According to DFT (r2SCAN), GaSbO₃ in Pcca has a calculated direct band gap of 1.99 eV and a calculated band-gap energy (incl. SOC) of 1.98 eV. According to r2SCAN shifted to the HSE06 gap with spin–orbit coupling, lead bromochloride in Pnma has a refractive index for 589 nm light polarised parallel to the a-axis of 2.52, a refractive index along the b axis at 589 nm of 2.54 and a refractive index n_c at 589 nm of 2.49. At the DFT (r2SCAN) level, Ba7Pd5 in C2/m shows a Ba 5p PDOS per atom integrated over occupied states of 6.0, an occupied Ba 5p band center relative to the Fermi level of -14.08 eV, a Pd 4d PDOS per atom integrated over occupied states of 9.7 and an occupied Pd 4d band center relative to the Fermi level of -2.69 eV. At the DFT (r2SCAN) level, TiPdCuAu in I-4m2 shows a plasma energy of 4.06 eV, a root-mean-square Fermi velocity of 4.40 ×10⁵ m/s, a λ × ρ_0 of 14.9 ×10⁻¹⁶ Ω m², a min. plasma freq. of 2.64 eV, a largest intraband plasma frequency of 4.60 eV and a product of resistivity and electron mean free path along the most favourable axis of 11.5 ×10⁻¹⁶ Ω m².